DFT results

gallium nitride, (10-10) thin film, thickness ≈ 8 Å, In substituted for the outermost Ga / TPSS / ionization potential (IP): 4.65 eV
ordered Hg0.5Cd0.5S0.5Te0.5 (R3m), (11-20) facet, t_film = 6.6 Å / revPBE / ionization potential (IP): 5.19 eV
aluminum sulfide (R-3c), (0001) facet, t_film = 5.4 Å / r2SCAN / ionization potential (IP): 6.19 eV
Ga3Se2S (Cm), sheet, 2 layers / vdW-DF-C09 (remark: doubtful) / ionization potential (IP): 5.67 eV
ordered Ge0.5Si0.5O2 (P2_1/c), (001) facet, t_film = 9.4 Å / HSE06@PBE / ionization potential (IP): 8.51 eV
SnO2 (Pbca), (010) surface, 4.8 Å film / PBEsol / ionization potential (IP): 8.26 eV [lab value: SnO2 (P42/mnm): ionisation energy = 8.6 eV]
Al2CaSi2, (11-20) thin film, thickness ≈ 8 Å, Sr substituted for the outermost Ca / HSE06 / ionization potential (IP): 3.69 eV
molybdenum diselenide, iron-for-molybdenum substitution in a sheet, dopant: Fe, 25% / r2SCAN / ionization potential (IP): 5.05 eV